First-principles data

Task: estimate the ωB97M-V//ωB97X-D3(BJ) result for the gas-phase protolysis HfCl4 + H2O2 → Hf(OOH)Cl3 + HCl (remark: this method missed its lab check on activation energies; the saddle lies below the separated products).
Answer: ΔH‡(298 K) relative to separated reactants on the singlet surface -5.9 kJ/mol

Q: What does r2SCAN+rVV10 give for a (101̄0) slab in vacuum with 3 cation layers cleaved from bulk wurtzite AlN (space group P6_3mc) (no adsorbates) (remark: not checked against measurements; it may have no barrier to the lower form; only metastable)?
A: The surface stress f_xx (x along the 3.10 Å cell edge, tensile > 0) is -2.88 N/m, the surface stress perpendicular to the 3.10 Å cell edge (tensile positive) is -1.23 N/m and the abs. shear surface stress (along the 3.10 Å cell axis) is 0.00 N/m.

Q: What does r2SCAN with a full core hole give for an O atom (neighbours Ga at 1.89 Å (which has 4 O), Zn at 1.97 Å (4 O), Ga at 2.01 Å (5 O), In at 2.23 Å (5 O); 3.13 Å from the defect) at an O vacancy (charge +2; the missing O was bonded to 2 In and 1 Zn; nearest metals In at 2.2 Å, In at 2.5 Å, Zn at 2.7 Å, Ga at 3.4 Å and Ga at 3.5 Å) in amorphous 1:3:2 indium-gallium-zinc oxide (broadened by 1 eV, energy scale aligned to the experimental peak of ZnO) (remark: not checked against measurements; a learned potential made the glass; includes a lasting rearrangement of the glass)?
A: The peak absorption cross section at the oxygen K edge (1st peak out of 2) is 1.15 Mb and the absolute height of the 2nd of 2 peaks in the oxygen K-edge absorption spectrum is 0.68 Mb.

Q: What does r2SCAN+rVV10 give for a C atom (bonded to 3 H and N; one of 2 alike) of intact adsorbed 1,3-dimethylimidazol-2-ylidene on surface-hydroxylated m-HfO₂(1̄11) (2.3 OH_t and 2.3 OH_br per nm²) (adsorbed at an areal density of 0.76/nm²)?
A: The shortest C–H bond length is 1.08 Å, the longest C–H bond is 1.10 Å, the C-N bond distance is 1.46 Å and the z − z(top heavy atom of the adsorbate-free surface) is 1.2 Å.

Q: What does PBEsol give for Σ3 (445̄)/(2̄2̄7)[11̄0] asymmetric tilt grain boundary in fcc Cu (remark: not checked against measurements)?
A: The separation work is 3.00 J m-2.

Task: estimate the r2SCAN-D4//ωB97X-D3(BJ) result for the gas-phase dissociation MoCl5(OMe2) → MoCl5 + Me2O (remark: not checked against measurements).
Answer: BDE(0 K) 0.64 eV

Task: estimate the optB88-vdW//rev-vdW-DF2 result for the step in which adsorbed AlH₃Cl and adsorbed RuCl₃ react to give adsorbed RuHCl₃ and adsorbed AlH₂Cl on Al-terminated RuAl(100) (remark: this method puts whole depositions too far uphill; a bond is so stretched that an adsorbate may be little more than its pieces).
Answer: reaction energy for separately adsorbed reactants and products -0.21 eV

Q: What does DD-PBE0 give for a self-trapped hole center in the peroxide configuration (q = +2) in amorphous In-Ga-Zn oxide (2:1:1 cation ratio) (on atoms within a few Å of an O site at the top of the valence band, originally bonded to Ga at 1.94 Å, Zn at 1.95 Å, In at 2.06 Å, Fermi level at the conduction band minimum, against the perfect film) (remark: a learned potential made the glass; not checked against measurements, and a related check on crystals missed; one site in one model)?
A: The formation energy of the defect in the +2 charge state is 3.50 eV.

Task: estimate the harmonic transition-state theory on r2SCAN+rVV10//rev-vdW-DF2 result for RhCl(PF₃)₂* + Zn* → Rh(PF₃)₂* + ZnCl* on Rh(111) (remark: the same calculation in rev-vdW-DF2 missed its lab check on barriers; the saddle is only one stage's, and another may be higher; DFT didn't follow the whole path; the slab's lower magnetic state isn't used).
Answer: log10(k_f/s⁻¹) at 200 °C, per site at unit coverages 10.7, log10(k_f/s⁻¹) at 300 °C, per site at unit coverages 11.1, log10(k_f/s⁻¹) at 400 °C, per site at unit coverages 11.3 and common logarithm of the rate constant of the back reaction in s⁻¹ per site, at 300 °C and unit coverages 11.9

Task: estimate the ωB97M-V/SMD//B3LYP-D4 with no outer waters result for H₂PO₄(1−) (solvent: water) (singlet, protonated at phosphoryl O ×2; ligand, in any protonation state: phosphate).
Answer: E(HOMO) -10.237 eV, orbital energy of the possibly diffuse LUMO 0.925 eV, implicit solvation energy -314.3 kJ/mol and dipole moment about the center of mass 7.30 D

Q: What does transition-state theory on r2SCAN+rVV10 give for MoCl5 adsorbed on a full inhibitor layer of butylphosphonic acid (bound by BuPO3H2 + OH* → PC4H10O3* + H2O; 5.4 per nm²) on amorphous Al₂O₃ film surface with an areal OH density of 7.2/nm² (1.11 nm² supercell) (remark: not checked against measurements; one patch of a glass that a learned potential made; the reference layer relaxed to a lower form; the slab has a lower form; with estimated vibrations)?
A: The log10 of the first-order rate constant for molecular desorption in s⁻¹ at 250 °C is 12.9.

Q: What does ωB97M-V//r2SCAN+rVV10 give for CoCp(CO)2 adsorbed on a free monolayer of MoS2 (adsorbed without dissociation, 0.72/nm²) (remark: not checked against measurements)?
A: The ΔE_ads (negative means binding) is -0.61 eV.

Q: What does LDA give for Pca2₁ ZrO₂ with 18.8% Yb on cation sites, compensated by vacancies on 4.69% of O sites (zero external stress, random alloy modelled by one Zr₂₆Yb₆O₆₁ SQS) (remark: the polar phase is strongly distorted)?
A: The average low-frequency dielectric constant at constant strain is 28.4, the ε_aa(0) at fixed strain, a being the long axis is 24.4, the clamped static relative permittivity along b is 25.8 and the static dielectric tensor component ε_33 at fixed strain, with 3 along the polar axis c is 35.1.

Q: What does BEEF-vdW on rescaled rev-vdW-DF2 geometries give for substitutional Hf at the Si site 2.6 Å below the Si-terminated (011) surface of MnP-type RhSi (indexed with b < a < c) (remark: the same calculation in rev-vdW-DF2 missed its lab check on pure metals)?
A: The E_f(Hf_Si) with respect to solid Hf and Si is 0.21 eV.

Q: What does r2SCAN+rVV10 give for a shorted capacitor of polar (Pca21) Hf0.5Zr0.5O2 (001) on W(110) and under Mo(110) (8 cation planes thick, ordered alloy, bcc W and bcc Mo strained to fit the film, abrupt single-domain model, polarization counted from cubic fluorite, polarized toward the top interface, at the interface that the polarization points toward) (remark: not checked against measurements; the film reconstructed here)?
A: The d(outermost film cations–first electrode plane) is 2.56 Å, the first-layer buckling of the electrode is 0.31 Å, the areal charge density σ of the nearer electrode half from Bader analysis is 0.39 e/nm², the average Bader charge of the film's outermost O atoms is -1.26 e and the largest outward offset of the film's O from its terminal cation layer is 1.10 Å.

Q: What does PBEsol ΔSCF on r2SCAN+rVV10 geometries give for a surface Ti atom (bonded to 8 Si, and to S of the adsorbate; level with the adsorbate-free surface's top heavy atom) beside intact adsorbed H2S on pristine (001) facet of C54-type TiSi₂ (adsorbed at an areal density of 0.64/nm²) (remark: its lab check passed, but had no case like this; the thin slab distorts; the surface is metastable, as it has a lower form; its calibration, in a metal, may not carry over; at best metastable, as a reacted form is lower)?
A: The Ti 2p3/2 core-level binding energy relative to E_F (calibrated against one experimental peak) is 453.82 eV.

Q: What does rev-vdW-DF2 give for interstitial oxygen just below the ruthenium (101̄0) surface (1.4 O/nm², most stable site at a depth of 2.15–4.3 Å)?
A: The greatest distance moved by a host atom is 0.37 Å and the E_strain(host) is 2.05 eV.

Task: estimate the harmonic transition-state theory on RPBE//rev-vdW-DF2 result for cleavage of iodine from surface-bound SiI₃OH, with SiI₂OH and I both staying adsorbed, on tetragonal MoSi₂(112) terminated by silicon.
Answer: common logarithm of the rate constant of the back reaction in s⁻¹ per site, at 300 °C and unit coverages -0.8 and log10 of the reactive uptake coefficient per gas-surface collision at T = 300 °C -9.0

Q: What does LAK on r2SCAN geometries give for an In atom (bonded to 6 O; 2.60 Å from the defect) at interstitial H (charge +1; as a hydroxyl; nearest metals In at 2.6 Å, In at 2.7 Å, Ga at 3.0 Å, Ga at 3.0 Å and Zn at 3.4 Å) in amorphous InGaZnO4 (remark: such values missed their lab check, which had only other elements; a learned potential made the glass)?
A: The ¹¹⁵In quadrupolar coupling constant C_Q is -228 MHz.

Task: estimate the PBEsol on r2SCAN+rVV10 geometries result for a free-standing (110) film of 4 cation layers cut from rutile (P42/mnm) SnO2 (2×1 cell, with 2 HCl taken up on each face per 43 Å² cell) (remark: not checked against measurements).
Answer: γ_surf (mean of both faces, relative to the crystal and free HCl at 0 K) -0.30 J m-2, total energy referenced to the bulk P42/mnm rutile phase and isolated HCl molecules (T = 0 K) -99.5 meV per cation and total-energy change on adsorption per HCl added to the pristine slab (negative if stabilizing) -1.922 eV

Q: What does r2SCAN give for diffusion of the W self-interstitial in bulk tetragonal WSi2 (remark: this method missed its lab check; a path might leave an antisite behind)?
A: The E_m is 1.65 eV.

Q: What does HSE06 give for the lithium–carbon complex (Liᵢ–C_O) in monoclinic Ga₂O₃ (energetically preferred configuration in each charge state) (remark: not checked against measurements)?
A: The E_f(strained) − E_f(unstrained) for q = -1 at E_F = E_VBM, hydrostatic ΔV/V_0 = -1.5% is 254 meV, the E_f(strained) − E_f(unstrained) for q = -1 at E_F = E_VBM, hydrostatic ΔV/V_0 = +1.5% is -248 meV, the formation energy at -2% (001) biaxial strain relative to the unstrained crystal, charge state -1, Fermi level at the valence band maximum is 563 meV, the formation energy at +2% (001) biaxial strain relative to the unstrained crystal, charge state -1, Fermi level at the valence band maximum is -622 meV, the change in defect formation energy at -1% strain under uniaxial stress along [100], charge state -1, Fermi level at the VBM is 147 meV and the change in defect formation energy at +1% strain under uniaxial stress along [100], charge state -1, Fermi level at the VBM is -148 meV.

Q: What does LAK on r2SCAN geometries give for an O atom (bonded to 4 In at 2.10 to 2.39 Å) in amorphous In2O3 (defect-free, quenched sample 3) (remark: such values missed their lab check; a learned potential made the glass)?
A: The C_Q(¹⁷O) is 2.58 MHz.

Task: estimate the PBEsol result for monoclinic P21/c Hf₀.₅Zr₀.₅O₂ with 6.25% cation-site Sc doping and 1.56% of O sites vacant for charge compensation (in-plane cell vectors of the polar phase's (111) plane scaled by +1% biaxial strain, own orientation of lowest energy, one special quasi-random Hf₁₅Zr₁₅Sc₂O₆₃ cell) (remark: not checked against measurements).
Answer: shortest pseudocubic lattice parameter 4.925 Å, intermediate pseudocubic lattice constant 5.082 Å and longest pseudocubic lattice parameter 5.286 Å